First-principles data

baddeleyite-type hafnium oxide, C_O–Ti_Hf complex, charge -1, spin 1/2, on the O site with 4 Hf at a mean 2.20 Å, about C1 symmetry, nucleus: O with 3 Hf at 2.04 to 2.15 Å, 2.93 Å from the atom with the most spin / r²SCAN on HSE06 geometries (remark: this charge is never the stable one) / quadrupole coupling eQVzz/h of ¹⁷O: -0.61 MHz / net spin on the atom (in its Voronoi cell): 0.028 electrons